tetragonal Ni4IrPdGe2 in P-4m2 by mBEEF -> average DOS within approximately ±0.2 eV of the Fermi level 0.979 states/eV per atom
tetragonal SO2 in P42/mnm by LDA -> average DOS within approximately ±0.2 eV of the Fermi level 0.100 states/eV per atom, total-energy difference E − E_Aea2 846.0 meV per atom
cubic Heusler Mn3Ge in Fm-3m by LDA -> average DOS within approximately ±0.2 eV of the Fermi level 1.145 states/eV per atom, average electron speed at the Fermi level 1.756 10⁵ m/s, spin polarization near the Fermi level 55.89 %, largest local magnetic moment (spin contribution) 2.059 μB [measured: Mn3Ge (D0_19, P63/mmc): ordered moment = 2.4 μB (for Mn, 77 K, composition Mn3.4Ge)]
NbCu3Al in Cmcm by HSE12 -> average DOS within approximately ±0.2 eV of the Fermi level 0.321 states/eV per atom
Ti6CoCu in I4/mmm by LDA -> average DOS within approximately ±0.2 eV of the Fermi level 1.052 states/eV per atom
rhombohedral Y2IrPd3 in R-3m, P = 8 GPa by r2SCAN+SOC -> average DOS within approximately ±0.2 eV of the Fermi level 0.724 states/eV per atom
orthorhombic ZrTaMo4 in Cmmm by r2SCAN -> average DOS within approximately ±0.2 eV of the Fermi level 0.511 states/eV per atom
URuGa5 in P4/mmm by r2SCAN (remark: not the ground state; doubtful: the run may have ended in a false, metastable or unconverged electronic or spin state) -> average DOS within approximately ±0.2 eV of the Fermi level 0.590 states/eV per atom, spin polarization near the Fermi level 32.97 %, largest local magnetic moment (spin contribution) 2.139 μB
A15 Nb3Ir by rMS-RPBEl -> average DOS within approximately ±0.2 eV of the Fermi level 0.637 states/eV per atom
Ce2STeH2 in P-3m1 by WC -> average DOS within approximately ±0.2 eV of the Fermi level 2.029 states/eV per atom, spin polarization near the Fermi level 89.07 %, largest local magnetic moment (spin contribution) 0.865 μB
PdAg2Se in Cmcm, -0.75% biaxial strain in the (001) plane by HSE06 -> average DOS within approximately ±0.2 eV of the Fermi level 0.098 states/eV per atom
orthorhombic Zr3AlN in Cmcm, ε = +3% along [010], all other strain components zero by LDA -> average DOS within approximately ±0.2 eV of the Fermi level 0.660 states/eV per atom, E_strained − E_unstrained 9.753 meV per atom, uniaxial stress (+ tensile, − compressive) 5.862 GPa
orthorhombic AuGa in Pnma by HSE06 (remark: doubtful: it relaxed to a cell whose proportions differ from the given one's by over 8%) -> average DOS within approximately ±0.2 eV of the Fermi level 0.253 states/eV per atom
tetragonal Al3Mo2Cu in P4/mmm, (001) in-plane biaxial strain of -1% by r2SCAN -> average DOS within approximately ±0.2 eV of the Fermi level 0.495 states/eV per atom, E_strained − E_unstrained 2.197 meV per atom, mean in-plane stress σ_∥ (positive = tensile) -2.563 GPa
rhombohedral ordered In0.5Ga0.5As0.25Sb0.75 in R-3m by r2SCAN+SOC (remark: doubtful) -> average DOS within approximately ±0.2 eV of the Fermi level 0.528 states/eV per atom
Mo2V2C3 in R3m, at 12 GPa by r2SCAN -> average DOS within approximately ±0.2 eV of the Fermi level 0.551 states/eV per atom